DFT results

Crystal, Space group, Functional, Result
Ti5ZnGa4, P4/mmm, r2SCAN, electron occupation of the 3d subshell per titanium atom 3.0; Ti 3d-band center vs. EF (occupied states) -1.59 eV; electron occupation of the 3d subshell per zinc atom 9.9; Zn 3d-band center vs. EF (occupied states) -7.29 eV; electron occupation of the 4s subshell per gallium atom 1.1; Ga 4s-band center vs. EF (occupied states) -7.03 eV
YSc2AlS6, R3, r2SCAN, formation energy -1.93 eV/atom